First-principles data

r2SCAN meta-GGA run on amorphous multicomponent oxide with In, Ga and Zn cations in a mole ratio of 5:1:3, In atom (bonded to 5 O; 3.78 Å from the defect) at an O vacancy with one H 3.7 Å away (charge +1; as H on metal; the missing O was bonded to 3 In and 1 Zn; the metals nearest to the vacant site are Zn at 1.6 Å, In at 2.1 Å, In at 2.6 Å, Zn at 3.0 Å and In at 3.0 Å) (remark: not checked against measurements; a learned potential made the glass; without the cell's charged background, about 0.2 eV higher per unit of positive charge; with the core hole its sign may differ) finished: initial-state In 1s binding-energy shift (relative to its element's mean in the defect-free film) = 0.16 eV, initial-state In 1s binding-energy shift (relative to the same atom without the defect) = 0.53 eV
r2SCAN meta-GGA run on a-InZnO (In:Zn = 2:1), In atom (bonded to 6 O; 3.61 Å from the defect) at an O vacancy holding two H (charge 0; as two H on metals; the missing O was bonded to 1 In and 2 Zn; nearest metals Zn at 2.0 Å, In at 2.1 Å, Zn at 2.3 Å, In at 3.4 Å and In at 3.4 Å) (remark: not checked against measurements; a learned potential made the glass; with the core hole its sign may differ) finished: initial-state In 1s binding-energy shift (relative to its element's mean in the defect-free film) = -0.36 eV, initial-state In 1s binding-energy shift (relative to the same atom without the defect) = 0.04 eV
r2SCAN meta-GGA run on a-InGaO (In:Ga = 3:1), In atom (bonded to 4 O; 2.73 Å from the defect) at interstitial H (charge +1; as a hydroxyl; nearest metals Ga at 2.4 Å, In at 2.6 Å, In at 2.7 Å, In at 2.9 Å and In at 3.1 Å) (remark: not checked against measurements; a learned potential made the glass; without the cell's charged background, about 0.2 eV higher per unit of positive charge; with the core hole its sign may differ) finished: initial-state In 1s binding-energy shift (relative to its element's mean in the defect-free film) = 0.37 eV, initial-state In 1s binding-energy shift (relative to the same atom without the defect) = 0.16 eV
r2SCAN meta-GGA run on a-InZnO (In:Zn = 5:1), In atom (neighbours O at 2.07, 2.15, 2.19, 2.29 and 2.42 Å; H at 1.91 Å; nearest metal In at 3.22 Å; 1.91 Å from the defect) at an O vacancy holding one H (charge -1; as H on metal; the missing O was bonded to 3 In; nearest metals In at 1.8 Å, In at 2.1 Å, In at 2.4 Å, In at 3.4 Å and In at 3.6 Å) (remark: not checked against measurements; a learned potential made the glass; it may ionize in a larger cell; metals trap two of the electrons, and in HSE06 such forms are almost never as stable as charge +1; without the cell's charged background, about 0.2 eV higher per unit of positive charge; with the core hole its sign may differ) finished: initial-state In 1s binding-energy shift (relative to its element's mean in the defect-free film) = 0.32 eV, initial-state In 1s binding-energy shift (relative to the same atom without the defect) = 0.41 eV
r2SCAN meta-GGA run on amorphous multicomponent oxide with In, Ga and Zn cations in a mole ratio of 2:1:2, In atom (bonded to 7 O; 3.26 Å from the defect) at interstitial H (charge -1; as a hydroxyl; nearest metals Zn at 2.4 Å, Zn at 2.5 Å, In at 2.7 Å, In at 2.9 Å and In at 3.0 Å) (remark: not checked against measurements; a learned potential made the glass; it may ionize in a larger cell; metals trap two of the electrons, and in HSE06 such forms are almost never as stable as charge +1; includes a lasting rearrangement of the glass; without the cell's charged background, about 0.2 eV higher per unit of positive charge; with the core hole its sign may differ) finished: initial-state In 1s binding-energy shift (relative to its element's mean in the defect-free film) = -0.06 eV, initial-state In 1s binding-energy shift (relative to the same atom without the defect) = -0.01 eV
r2SCAN meta-GGA run on amorphous In₂O₃ (a-In₂O₃), In atom (bonded to 6 O; 3.02 Å from the defect) at interstitial H (charge -1; as a hydroxyl; nearest metals In at 2.5 Å, In at 2.6 Å, In at 2.8 Å, In at 2.8 Å and In at 3.0 Å) (remark: not checked against measurements; a learned potential made the glass; it may ionize in a larger cell; metals trap two of the electrons, and in HSE06 such forms are almost never as stable as charge +1; includes a lasting rearrangement of the glass; without the cell's charged background, about 0.2 eV higher per unit of positive charge; with the core hole its sign may differ) finished: initial-state In 1s binding-energy shift (relative to its element's mean in the defect-free film) = 0.03 eV, initial-state In 1s binding-energy shift (relative to the same atom without the defect) = 0.02 eV
r2SCAN meta-GGA run on a-InGaO (In:Ga = 2:1), In atom (bonded to 6 O; to 5 O without the defect; 3.45 Å from the defect) at an O vacancy with one H 2.8 Å away (charge -1; as H on metal; the missing O was bonded to 2 In and 2 Ga; the metals nearest to the vacant site are In at 1.8 Å, Ga at 1.9 Å, In at 2.2 Å, Ga at 2.5 Å and Ga at 3.6 Å) (remark: not checked against measurements; a learned potential made the glass; metals trap two of the electrons, and in HSE06 such forms are almost never as stable as charge +1; includes a lasting rearrangement of the glass; without the cell's charged background, about 0.2 eV higher per unit of positive charge; with the core hole its sign may differ) finished: initial-state In 1s binding-energy shift (relative to its element's mean in the defect-free film) = 0.43 eV, initial-state In 1s binding-energy shift (relative to the same atom without the defect) = 0.38 eV
r2SCAN meta-GGA run on amorphous In-Ga-Zn oxide (In:Ga:Zn = 3:2:1), In atom (bonded to 5 O; 3.11 Å from the defect) at interstitial H (charge -1; as a hydroxyl; nearest metals Ga at 2.5 Å, In at 2.6 Å, Zn at 2.6 Å, Zn at 3.0 Å and In at 3.1 Å) (remark: not checked against measurements; a learned potential made the glass; it may ionize in a larger cell; metals trap two of the electrons, and in HSE06 such forms are almost never as stable as charge +1; includes a lasting rearrangement of the glass; without the cell's charged background, about 0.2 eV higher per unit of positive charge; with the core hole its sign may differ) finished: initial-state In 1s binding-energy shift (relative to its element's mean in the defect-free film) = -0.04 eV, initial-state In 1s binding-energy shift (relative to the same atom without the defect) = 0.01 eV
r2SCAN meta-GGA run on a-InGaO (In:Ga = 1:1), In atom (bonded to 5 O; 3.64 Å from the defect) at an O vacancy (charge +2; the missing O was bonded to 1 In and 2 Ga; nearest metals Ga at 1.9 Å, Ga at 2.1 Å, In at 2.4 Å, In at 3.4 Å and In at 3.6 Å) (remark: not checked against measurements; a learned potential made the glass; without the cell's charged background, about 0.2 eV higher per unit of positive charge; with the core hole its sign may differ) finished: initial-state In 1s binding-energy shift (relative to its element's mean in the defect-free film) = 0.38 eV, initial-state In 1s binding-energy shift (relative to the same atom without the defect) = 0.08 eV
r2SCAN meta-GGA run on amorphous multicomponent oxide with In, Ga and Zn cations in a mole ratio of 3:1:1, In atom (bonded to 5 O; 2.83 Å from the defect) at interstitial H (charge +1; as a hydroxyl; nearest metals In at 2.6 Å, In at 2.6 Å, In at 2.6 Å, Ga at 2.7 Å and In at 2.8 Å) (remark: not checked against measurements; a learned potential made the glass; includes a lasting rearrangement of the glass; without the cell's charged background, about 0.2 eV higher per unit of positive charge; with the core hole its sign may differ) finished: initial-state In 1s binding-energy shift (relative to its element's mean in the defect-free film) = -0.06 eV, initial-state In 1s binding-energy shift (relative to the same atom without the defect) = -0.21 eV
r2SCAN meta-GGA run on a-InZnO (In:Zn = 1:2), In atom (bonded to 6 O; 3.86 Å from the defect) at interstitial H (charge -1; as a hydroxyl; nearest metals Zn at 2.3 Å, In at 2.4 Å, Zn at 2.5 Å, Zn at 2.6 Å and In at 3.1 Å) (remark: not checked against measurements; a learned potential made the glass; it may ionize in a larger cell; metals trap two of the electrons, and in HSE06 such forms are almost never as stable as charge +1; includes a lasting rearrangement of the glass; without the cell's charged background, about 0.2 eV higher per unit of positive charge; with the core hole its sign may differ) finished: initial-state In 1s binding-energy shift (relative to its element's mean in the defect-free film) = -0.29 eV, initial-state In 1s binding-energy shift (relative to the same atom without the defect) = -0.31 eV
r2SCAN meta-GGA run on amorphous multicomponent oxide with In, Ga and Zn cations in a mole ratio of 4:1:1, In atom (bonded to 6 O and 1 H; to 7 O without the defect; 2.14 Å from the defect) at an O vacancy holding one H (charge -1; as H on metal; the missing O was bonded to 3 In and 1 Zn; nearest metals In at 1.9 Å, Zn at 2.2 Å, In at 2.3 Å, In at 2.5 Å and Ga at 3.2 Å) (remark: not checked against measurements; a learned potential made the glass; it may ionize in a larger cell; metals trap two of the electrons, and in HSE06 such forms are almost never as stable as charge +1; without the cell's charged background, about 0.2 eV higher per unit of positive charge; with the core hole its sign may differ) finished: initial-state In 1s binding-energy shift (relative to its element's mean in the defect-free film) = 0.13 eV, initial-state In 1s binding-energy shift (relative to the same atom without the defect) = 0.09 eV